Calculations on HfZrNbTe₆ [P3m1] with r2SCAN+rVV10 yield a cell parameter a of 3.882 Å, a c-axis lattice parameter of 20.31 Å, a crystallographic density Dx of 7.068 g/cc, a mean nearest-neighbor separation of 2.862 Å, a min. Zr–1NN distance of 2.885 Å and a first-shell Zr bond distance (max.) of 2.887 Å.